With RPBE, we obtain for an adsorbed Al atom on Al-terminated Ru2Al3(101) (Os2Al3 structure) (unreconstructed surface, lowest-energy termination) (remark: the same calculation in r2SCAN missed its lab check on pure metals' adatoms; a lower path may exist; this ideal face wouldn't be stable in equilibrium; uses lower magnetic states in which it wasn't relaxed) a migration energy E_m for motion across [010] of 2.29 eV.